Computed values

Os on Ir's site at the top of the slip by 1/6[11-2] on (111) in Ir (Fm-3m) was studied in DFT (r2SCAN), where its QTAIM charge of Os in the site adjacent to the fault plane equals 0.33 e, its distance between osmium and its closest atom, for Os on the site nearest the fault plane equals 2.662 Å, its Bader charge of Os far from the fault equals 0.34 e, its shortest interatomic distance to Os at a site far from the fault equals 2.704 Å and its ΔV_rel at a site remote from the fault plane equals -0.2 Å^3.